{"formula": "Tb7MnI12", "sg": "R-3", "case": "at T = 300 K", "xc": "r²SCAN+rVV10", "frequency below which heat is carried in 100 nm grains (50%) [cm-1]": 23, "frequency below which heat is carried in 100 nm grains (90%) [cm-1]": 85}
{"formula": "Ba3ZrSn2O9", "sg": "P-3m1", "case": "at 300 K", "xc": "DFT-r2SCAN", "frequency below which heat is carried in 100 nm grains (50%) [cm-1]": 132, "frequency below which heat is carried in 100 nm grains (90%) [cm-1]": 290}
{"formula": "Ni2ScSbO6", "sg": "R3", "case": "at 300 K", "xc": "r²SCAN+U", "frequency below which heat is carried in 100 nm grains (50%) [cm-1]": 101, "frequency below which heat is carried in 100 nm grains (90%) [cm-1]": 221}
{"formula": "GdBiO3", "sg": "R-3", "case": "at T = 300 K", "xc": "DFT-r2SCAN", "frequency below which heat is carried in 100 nm grains (50%) [cm-1]": 51, "frequency below which heat is carried in 100 nm grains (90%) [cm-1]": 263}
{"formula": "Cu2CdSiSe4", "sg": "I-42m", "case": "at T = 300 K", "xc": "DFT-r2SCAN", "frequency below which heat is carried in 100 nm grains (50%) [cm-1]": 37, "frequency below which heat is carried in 100 nm grains (90%) [cm-1]": 78}
{"formula": "Tb2S3", "sg": "Pnma", "case": "at 300 K", "xc": "DFT-r2SCAN", "frequency below which heat is carried in 100 nm grains (50%) [cm-1]": 64, "frequency below which heat is carried in 100 nm grains (90%) [cm-1]": 137}
{"formula": "SrGe2P2", "sg": "P42mc", "case": "at T = 600 K", "xc": "DFT-r2SCAN", "frequency below which heat is carried in 100 nm grains (50%) [cm-1]": 41, "frequency below which heat is carried in 100 nm grains (90%) [cm-1]": 138}
{"formula": "ScWMoO6", "sg": "P-31c", "case": "at 300 K", "xc": "r²SCAN+U", "frequency below which heat is carried in 100 nm grains (50%) [cm-1]": 80, "frequency below which heat is carried in 100 nm grains (90%) [cm-1]": 233}
{"formula": "MnAlGe", "sg": "Pnma", "case": "at 600 K", "xc": "DFT-r2SCAN", "frequency below which heat is carried in 100 nm grains (50%) [cm-1]": 79, "frequency below which heat is carried in 100 nm grains (90%) [cm-1]": 167}
{"formula": "Y3InS6", "sg": "Pnnm", "case": "at T = 600 K", "xc": "DFT-r2SCAN", "frequency below which heat is carried in 100 nm grains (50%) [cm-1]": 68, "frequency below which heat is carried in 100 nm grains (90%) [cm-1]": 167}
{"formula": "chalcopyrite copper iron sulfide", "case": "at T = 300 K", "xc": "DFT-r2SCAN", "frequency below which heat is carried in 100 nm grains (50%) [cm-1]": 54, "frequency below which heat is carried in 100 nm grains (90%) [cm-1]": 120}
{"formula": "rhodium oxyhydroxide", "sg": "Pmn21", "case": "at T = 600 K", "xc": "DFT-r2SCAN", "frequency below which heat is carried in 100 nm grains (50%) [cm-1]": 156, "frequency below which heat is carried in 100 nm grains (90%) [cm-1]": 255}
{"formula": "h-lithium manganese borate", "case": "at T = 600 K", "xc": "r²SCAN+U", "frequency below which heat is carried in 100 nm grains (50%) [cm-1]": 86, "frequency below which heat is carried in 100 nm grains (90%) [cm-1]": 257}
{"formula": "MgZrNi2Sb2", "sg": "I-42d", "case": "at T = 600 K", "xc": "DFT-r2SCAN", "frequency below which heat is carried in 100 nm grains (50%) [cm-1]": 78, "frequency below which heat is carried in 100 nm grains (90%) [cm-1]": 148}
{"formula": "Ba3AlP3", "sg": "Cmce", "case": "at 600 K", "xc": "r²SCAN+rVV10", "frequency below which heat is carried in 100 nm grains (50%) [cm-1]": 35, "frequency below which heat is carried in 100 nm grains (90%) [cm-1]": 86}
{"formula": "CsCeTe4", "sg": "P4/nbm", "case": "at T = 300 K", "xc": "r²SCAN+rVV10", "frequency below which heat is carried in 100 nm grains (50%) [cm-1]": 33, "frequency below which heat is carried in 100 nm grains (90%) [cm-1]": 69}
{"formula": "Pd3(AsO4)2", "sg": "P-1", "case": "at T = 600 K", "xc": "DFT-r2SCAN", "frequency below which heat is carried in 100 nm grains (50%) [cm-1]": 61, "frequency below which heat is carried in 100 nm grains (90%) [cm-1]": 166}
{"formula": "CuMg(SeO3)2", "sg": "C2/m", "case": "at T = 300 K", "xc": "DFT-r2SCAN", "frequency below which heat is carried in 100 nm grains (50%) [cm-1]": 79, "frequency below which heat is carried in 100 nm grains (90%) [cm-1]": 244}
{"formula": "8H-BaMnO3", "sg": "P63/mmc", "case": "at 300 K", "xc": "r²SCAN+U", "frequency below which heat is carried in 100 nm grains (50%) [cm-1]": 91, "frequency below which heat is carried in 100 nm grains (90%) [cm-1]": 363}
{"formula": "K3Fe2O4", "sg": "Fdd2", "case": "at T = 300 K", "xc": "r²SCAN+U", "frequency below which heat is carried in 100 nm grains (50%) [cm-1]": 65, "frequency below which heat is carried in 100 nm grains (90%) [cm-1]": 167}
{"formula": "Cs2Li2TiO4", "sg": "P-1", "case": "at T = 300 K", "xc": "DFT-r2SCAN", "frequency below which heat is carried in 100 nm grains (50%) [cm-1]": 36, "frequency below which heat is carried in 100 nm grains (90%) [cm-1]": 290}
{"formula": "Al2SiSe", "sg": "I-42d", "case": "at 600 K", "xc": "DFT-r2SCAN", "frequency below which heat is carried in 100 nm grains (50%) [cm-1]": 81, "frequency below which heat is carried in 100 nm grains (90%) [cm-1]": 147}
{"formula": "GaAsSeS3", "sg": "P1", "case": "at 300 K", "xc": "r²SCAN+rVV10", "frequency below which heat is carried in 100 nm grains (50%) [cm-1]": 50, "frequency below which heat is carried in 100 nm grains (90%) [cm-1]": 115}
{"formula": "AuSbO3", "sg": "C2/m", "case": "at T = 600 K", "xc": "DFT-r2SCAN", "frequency below which heat is carried in 100 nm grains (50%) [cm-1]": 89, "frequency below which heat is carried in 100 nm grains (90%) [cm-1]": 226}